{"formula": "KNa2Pb2Cl8", "sg": "No. 2", "xc": "r²SCAN", "mean distance from Na to its 6 nearest neighbours [Å]": 2.932}
{"formula": "NaLiScSbS4", "sg": "No. 10", "xc": "GGA-PBEsol", "mean distance from Na to its 6 nearest neighbours [Å]": 2.830, "mean distance from Li to its 6 nearest neighbours [Å]": 2.696}
{"formula": "Na5LiBi2O8", "sg": "No. 65", "xc": "r²SCAN", "mean distance from Na to its 6 nearest neighbours [Å]": 2.412}